DFT results

1. amorphous TiO2 with 4.1 OH per nm², MoO2Cl2 adsorbed on a full inhibitor layer of 3-hexyne (bound by hexyne + H* → C6H11*; 2.7 per nm²), 1.46 nm² cell, gas at 10 Pa: transition-state theory on rev-vdW-DF2//r2SCAN+rVV10 (remark: not checked against measurements; one patch of a glass that a learned potential made; with estimated vibrations) log10 of the equilibrium site occupancy (fraction of sites) by the intact molecule at 400 °C, neglecting reactions -9.3
2. In atom dissolved interstitially in amorphous Si3N4, charge state +1, averaged over cells: r²SCAN (remark: not checked against measurements; a learned potential made the glass; the guest binds to a flaw of the glass in some cells; charge or spin leaves the guest in some cells; a lower path may be missing) overall barrier to travel 10 Å from the most stable position 5.40 eV
3. the gas-phase ligand exchange Pt(acac)2 + BH3 → PtH(acac) + BH2OC(CH3)(CHC(CH3)(O)), acac: acetylacetonate: ωB97M-V//ωB97X-D3(BJ) (remark: not checked against measurements) enthalpy of activation at 298 K (singlet pathway, from separated reactants) 24.2 kJ/mol
4. gas-phase dissociation SnMe3(NCO) → SnMe3 + NCO: r2SCAN-D4//ωB97X-D3(BJ) (remark: not checked against measurements) BDE(0 K) 4.02 eV
5. gas-phase reaction Ti(N(CH3)2)4 → Ti(N(CH3)2)3 + N(CH3)2: a collision-limit estimate on ωB97M-V//PBE0-D3(BJ) with Lindemann falloff (remark: not checked against measurements; unsure, as CCSD(T) disagrees) log10 of an upper bound on the rate constant in s⁻¹ at 300 °C, in 100 Pa of N2 -9.1
6. CoSi2 (cobalt disilicide) (Fm-3m), point defect Ge_{i}: RPBE on r2SCAN geometries (remark: not checked against measurements; a lower, disordered structure isn't counted; it pushes an atom of Co off its site) E_sol(Ge) vs. bulk Ge 1.97 eV
7. H atom loss from gaseous SnHF2 to form SnF2: CCSD(T)//ωB97X-D3(BJ) (remark: not checked against measurements) BDE(0 K) 0.78 eV
8. HfAu3 (Pmmn), after r2SCAN structural relaxation, unit cell with a < c < b: HSE06 + Boltzmann transport with a constant relaxation time (remark: the same calculation in r2SCAN missed its lab check on Hall coefficients for a constant mean free path; a component's sign depends on the scattering that is assumed; so anisotropic that a polycrystal's value can lie far from the mean) ordinary Hall coefficient R0 at 295 K in a weak field parallel to a (negative for electron-like carriers) -3.72 ×10⁻¹⁰ m³/C, ordinary RH (B ∥ b, B → 0, 295 K) -0.759 ×10⁻¹⁰ m³/C, low-field ordinary RH (295 K, H ∥ c) -1.05 ×10⁻¹⁰ m³/C, direction-averaged ordinary low-field Hall coefficient RH at 295 K (negative for electrons) -1.84 ×10⁻¹⁰ m³/C
9. N loss from adsorbed MoNF to give MoF* and N* on β-Mo2N(001) with Mo/N termination: r2SCAN+rVV10//rev-vdW-DF2 (remark: this method puts whole depositions too far uphill) energy of reaction with all species adsorbed separately 0.40 eV
10. gas-phase ion-pair formation e⁻ + PCl2(OSiMe3) → PCl2⁻ + OSiMe3⁺ (rearranged) + e⁻: PBE0-D3(BJ)//ωB97X-D3(BJ) (remark: not checked against measurements) thermochemical threshold at 0 K 8.80 eV
11. CH3CHCH2(ads) on CoSi(100) with Co/Si termination: optB88-vdW//rev-vdW-DF2 (remark: the same calculation in rev-vdW-DF2 missed its lab check) adsorbate binding energy (negative = attractive) -1.29 eV, ΔE_form (ref. CH4(g) and H2(g)) 1.51 eV
12. aqueous cleavage of the Si-O bond of Si(CH3)3-OSiH3 (a cluster model of a low-k organosilicate) by water (helped by H2PO4⁻), 3 additional explicit water molecules, 1 M etchant, direct pathway without adduct formation: ωB97M-V/C-PCM//B3LYP-D4 (remark: this method missed its lab check) ΔG‡ at 25 °C (maximum rise in G from the reactants or any prior minimum) 151.2 kJ/mol, log10(k_Eyring/s⁻¹) per bond at 25 °C with 1 mol/L etchant -13.7
13. LiTi3S6 (P-3m1), r2SCAN-optimized geometry: PBEsol + Boltzmann transport with a constant relaxation time (remark: the same calculation in r2SCAN missed its lab check on Hall coefficients for a constant mean free path; without dispersion, so weakly bound layers or chains may lie too far apart; so anisotropic that a polycrystal's value can lie far from the mean; numerically unsure, as it hardly conducts in one direction) ordinary Hall coefficient R0 at 295 K in a weak field parallel to a (negative for electron-like carriers) -11.7 ×10⁻¹⁰ m³/C, low-field ordinary RH (295 K, H ∥ c) -5.61 ×10⁻¹⁰ m³/C, direction-averaged ordinary low-field Hall coefficient RH at 295 K (negative for electrons) -9.67 ×10⁻¹⁰ m³/C
14. gaseous Ru(thd)2(CO)2, thd: 2,2,6,6-tetramethyl-3,5-heptanedionato: PBE0-D3(BJ) electric dipole moment 3.28 D, HOMO energy level -6.27 eV, calculated HOMO–LUMO gap 5.05 eV, zero-point vibrational energy (ZPVE) 1535.0 kJ/mol, S°(298 K) 885 J/(mol K), harmonic vibrational frequency of the most intense IR band 2149 cm^-1
15. θ-alumina, H_{i}-H_{i}, energetically preferred configuration in each charge state: DD-r2SCAN (remark: the pair may not be bound; not checked against measurements) charge-state transition level (2-/0) referenced to the VBM 6.30 eV, shift per unit pressure of the (0/-2) defect level measured from the valence band edge, ET − EV 14 meV/GPa, pressure dependence of the (0/-2) level depth below EC, d(EC − ET)/dP 31 meV/GPa
16. amorphous SiO2 film surface with an areal OH density of 4.1/nm², MoO2Cl2 adsorbed on a full inhibitor layer of pyridine (bound by pyridine → pyridine*; 2.1 per nm²), less one molecule per cell,, in-plane cell area 1.45 nm²: ωB97M-V//r2SCAN+rVV10 (remark: not checked against measurements; one patch of a glass that a learned potential made; the slab has a lower form) adsorption energy of the intact molecule, negative when bound -1.10 eV